Simulation summary

## H$_{2}$O$_{10}$U$_{3}$ [P$\bar{1}$, No. 2], H vacancy migration, ion charge: 1, path: the easiest
r2SCAN on a learned potential's paths results
E$_{m}$: 1.25 eV

## ordered CdSe$_{0.5}$S$_{0.5}$ [I$\bar{4}$2d, No. 122], (110) surface, Cd$_{2}$SeS termination above Cd$_{2}$SeS
r2SCAN+rVV10 results
calculated forbidden gap width at the crystal surface: 1.24 eV